When K2H2SSe [Pm] is calculated with AFQMC, the cohesive energy is 2.882 eV/atom.
We ran AFQMC on rhombohedral Ba₂NCl [R3̄m] and found that its cohesive energy is 4.054 eV/atom.
We ran AFQMC on monoclinic InPS₂Se₂ [C2] and found that its cohesive energy is 3.302 eV/atom.
When hexagonal NaLiO₂ [P6̄m2] is calculated with AFQMC, the cohesive energy is 3.253 eV/atom.